Formula & Case & Method & Remark & ¹⁷O quadrupolar coupling constant C_Q [MHz] \\
\hline
amorphous InGaZnO4 & O atom (bonded to 2 In and 2 Zn; 3.49 Å from the defect) at an O vacancy holding two H (charge 0; as one H on metal and a hydroxyl; the missing O was bonded to 3 In; nearest metals In at 2.0 Å, In at 2.1 Å, In at 2.3 Å, Zn at 3.0 Å and Zn at 3.2 Å) & HSE06 on r2SCAN geometries & such values missed their lab check; a learned potential made the glass; it may ionize in a larger cell; includes a lasting rearrangement of the glass; the sign means little, as η is near 1 & 2.25 \\